We ran r²SCAN+rVV10 on Na1 Nb1 S1 Se1 (P6$_3$mc) and found that its cell volume per atom is 18.8 Å³ per atom. We ran DFT-r2SCAN on La1 Si1 Tc1 (P2$_1$3) and found that its cell volume per atom is 22.0 Å³ per atom. We ran r²SCAN+rVV10 on Cl3 K6 Sb1 (Pmn2$_1$) and found that its cell volume per atom is 37.2 Å³ per atom. We ran DFT-r2SCAN on Cs1 F12 La1 Pb4 (C2) and found that its cell volume per atom is 18.2 Å³ per atom.